Simulation summary

| Crystal | Symmetry | Case | Theory | HSE06 conduction band offset relative to CdTe [eV] | HSE06 VBO for holes coming from CdTe [eV] | Minimum band offset relative to CdTe (HSE06) [eV] |
|---|---|---|---|---|---|---|
| zinc orthoborate | #58 | (100) facet, against: CdTe | band alignment (HSE06, as a correction to r²SCAN+rVV10) | 2.68 | 0.55 | 0.55 |
| wurtzite beryllium telluride | #186 | (10-10) facet, atoms: as cut, against: CdTe | band alignment (HSE06, as a correction to r²SCAN+rVV10) | 1.90 | -0.57 | -0.57 |